First-principles data

Task: estimate the HSE12s result for an ultrathin sheet of Sn₂PtS₆ [No. 12] (2 layers).
Answer: theoretical smallest direct gap 2.603 eV

Q: What does HISS give for the (010) facet of Ag₂HgSiSeTe₃ [No. 8] (4.4 Å film)?
A: The theoretical smallest direct gap is 2.679 eV.

Q: What does HSE give for a (010) film of YAlO3 (about 11 Å thick (on the ordered crystal's own axes), with Se for the outermost O)?
A: The theoretical smallest direct gap is 1.756 eV.

Q: What does HSE give for the (001) facet of Tl₂TiCl₂Br₄ [No. 12] (11.7 Å film)?
A: The theoretical smallest direct gap is 2.843 eV.

Task: estimate the GGA-PBEsol result for the (001) facet of potassium hydrogen selenite (KHSeO₃) [No. 2] (11.7 Å film).
Answer: theoretical smallest direct gap 4.519 eV

Q: What does r²SCAN+D3(BJ) give for the (010) surface of Ga2Si2O7 [P21/c] (4.7 Å film)?
A: The theoretical smallest direct gap is 3.264 eV.

Task: estimate the HSE result for the (010) surface of SrLaCuSe3 [P21/m] (8.2 Å film).
Answer: theoretical smallest direct gap 2.521 eV

Task: estimate the HISS result for a (11-20)-oriented film of silver indium diselenide (AgInSe₂) (about 9 Å thick (on the ordered crystal's own axes), with S for the outermost Se).
Answer: theoretical smallest direct gap 1.787 eV